solid C10H14GeN2 (SMILES CC(C)(C)[N]1[Ge][NH]c2ccccc21), molecular crystal, space group P-1, 16 formula units per primitive cell
functional: rev-vdW-DF2
mean Ge-N bond length: 1.894 Å
closest intermolecular Ge···Ge contact: 3.73 Å
closest approach of germanium and hydrogen atoms in different molecules: 2.81 Å
closest approach of carbon and hydrogen atoms in different molecules: 2.30 Å